DFT results

According to r2SCAN+rVV10, a ferroelectric Pca2_1 ZrO2(001) film sandwiched between W(110) electrodes under short-circuit conditions (8 cation planes thick, bcc W strained to fit the film, abrupt single-domain model, polarization counted from cubic fluorite, with 1/2 O added for each outermost cation at its top interface, polarized away from the top interface, planes counted from the interface that the polarization points away from) (remark: not checked against measurements) has an out-of-plane polar cation-anion offset in cation plane 1 of 0.30 Å, an out-of-plane polar cation-anion offset in cation plane 2 of 0.29 Å, an out-of-plane polar cation-anion offset in cation plane 3 of 0.31 Å, an out-of-plane polar cation-anion offset in cation plane 4 of 0.31 Å, an out-of-plane polar cation-anion offset in cation plane 5 of 0.31 Å and an out-of-plane polar cation-anion offset in cation plane 6 of 0.32 Å.